DFT results

La2YGa2 intermetallic (P4/mbm) by linear response in PBEsol -> EPC constant λ 0.71
YZrNbH3 (yttrium zirconium niobium hydride) (P4/nmm) by linear response in r2SCAN -> EPC constant λ 0.63
IrGaGe (iridium gallium germanide) (Cm) by linear response in PBEsol -> EPC constant λ 0.57
LuCuSb2 (P4/nmm) by linear response in PBEsol -> EPC constant λ 0.39
fluorite-type copper dialuminide (Fm-3m) by linear response in PBEsol -> EPC constant λ 0.26
YRhSn2 (Cmcm) by linear response in PBEsol -> EPC constant λ 0.48
NaTl-type LiZn (Fd-3m) by linear response in PBEsol -> EPC constant λ 0.42
Mo2TcB2 (molybdenum technetium boride) (P4/mbm) by linear response in PBEsol -> EPC constant λ 0.95
La3AlO (lanthanum aluminum oxide) (Pm-3m) by linear response in r2SCAN -> EPC constant λ 0.31
AuTaS2 (P-6m2) by linear response in PBEsol -> EPC constant λ 0.24
Li2RhGe (lithium rhodium germanide) (F-43m) by linear response in PBEsol -> EPC constant λ 0.46
LiPdAl2 (Fm-3m) by linear response in PBEsol -> EPC constant λ 0.27